When a short-circuited TiN(001)/PbZr0.5Ti0.5O3(001)/TiN(001) heterostructure with PbZr0.5Ti0.5O3 in the tetragonal P4mm phase (16 cation planes thick, ending in (Zr,Ti)O2 below and PbO above, ordered alloy, rock-salt TiN strained to fit the film, abrupt single-domain model, polarized away from the top interface, at the interface that the polarization points toward) is calculated with r²SCAN+rVV10 (remark: not checked against measurements; the electrode is strained by up to 5.5%), the 2D density of Ti(film)···N(electrode) close contacts is 3.1 per nm², the d_min(Ti_film–N_electrode) is 2.06 Å, the average Ti(film)–N(electrode) contact distance is 2.06 Å, the 2D density of O(film)···Ti(electrode) close contacts is 12.6 per nm², the d_min(O_film–Ti_electrode) is 2.19 Å and the average O(film)–Ti(electrode) contact distance is 2.19 Å.
When *O3 → *O2 + *O on Rh(211) predosed with oxygen to 7.5 atoms nm⁻² (periodic surface cell of 1.07 square nanometres) is calculated with rev-vdW-DF2 (remark: this method missed its lab check on clean surfaces' barriers; an adsorbed state may be short-lived; the layer rearranges into a higher form than its reference, and a lower one may exist; no saddle, as the path falls straight to the products; the top lies below the separated reactants or products), the maximum energy along the proposed path relative to the separately adsorbed products is 1.85 eV.
We ran r²SCAN+rVV10 on the etch reaction CuO(s) + 2 HCl(g) + TMEDA(g) → CuCl2(TMEDA)(g) + H2O(g) (TMEDA = tetramethylethylenediamine) of solid CuO (space group P21/c) (remark: r2SCAN+rVV10 distorts this crystal's cell) and found that its overall reaction energy per removed atom is -1.37 eV.
When Os on In's site in bixbyite In2O3 (space group Ia-3) (charge +1, spin 1, on the In site with 6 O at a mean 2.18 Å, about Ci symmetry, nucleus: In with 6 O at 2.12 to 2.22 Å, 3.83 Å from the atom with the most spin, mean of 4 alike) is calculated with r²SCAN on HSE06 geometries (remark: rough, as it's sensitive to the k-mesh; the isotropic part lacks core polarization), the isotropic part of the ¹¹⁵In hyperfine interaction is 12.6 MHz and the ¹¹⁵In anisotropic HF coupling A_aniso (A∥ = A_iso + 2A_aniso) is 0.57 MHz.
When a substitutional Al impurity at the C site in 3C-SiC (space group F-43m, cubic) (charge state +1, 2 unpaired electrons) is calculated with PBEsol (partly with r²SCAN force constants) + T-matrix (remark: not checked against measurements; the defect's scattering is probably a little low; a charged defect's resonance can depend on the cell's size; leaves out scattering by the defect's spin or reorientation; rough, as its electronic state depends on the k-points; sensitive to a small gap between the defect's levels), the lowest phonon scattering resonance frequency (sharp or broad) from phase-shift analysis is 4.3 THz.
We ran r2SCAN on the recoil ejection of Br from the surface of hydroxylated monoclinic HfO2(001), with 7.6 bridging OH per nm², then modified (OH replaced by Br: 3.8 per nm²) (Br recoil perpendicular to and away from the surface, site 0.87 Å below the outermost atom, 2 Br–Hf surface bonds, cell area 1.06 nm², 0 K) (remark: not checked against measurements) and found that its single-point removal energy of neutral Br with no geometry optimization is 5.45 eV.
When the solute element Ge at the (110)-oriented free surface of Mo (space group Im-3m, cubic) (Ge line density of one atom per 8.1 Å of ledge, unreconstructed vicinal (5 4 -1) face with ledges along [1-11] and terraces 11.5 Å across) is calculated with RPBE on rescaled PBEsol geometries (remark: the same calculation in r2SCAN+rVV10 missed its lab check), the step-edge binding energy Eb (most favourable terrace site to most favourable step site, positive for attraction to the step) is 0.30 eV, the change in step formation energy per unit length when Ge moves from a terrace site to a step site is -36 meV/Å, the base-10 logarithm of the occupation of the most favourable step site relative to the most favourable terrace site (dilute Boltzmann approximation, 25 °C) is 5.1, the base-10 logarithm of the occupation of the most favourable step site relative to the most favourable terrace site (dilute Boltzmann approximation, 200 °C) is 3.2 and the base-10 logarithm of the occupation of the most favourable step site relative to the most favourable terrace site (dilute Boltzmann approximation, 400 °C) is 2.2.
When the etch step (*Ge)Ge(OH)3 + HCl(g) → *GeH + GeCl(OH)3(g) (HCl breaking the last Ge-Ge back bond) on Ge(111), with one H on each top Ge atom (1.25 nm² cell) is calculated with HSE06-D3(BJ)//r²SCAN+rVV10 with a ωB97M-V cluster correction (remark: not checked against measurements), the E_ads = E(surface + reactant) − E(surface) − E(reactant) is -0.37 eV, the E_rxn (non-interacting products minus non-interacting reactants) is 0.12 eV, the energy of the adsorbed products relative to the separated reactants is -0.24 eV and the desorption energy of the gas-phase product is 0.35 eV.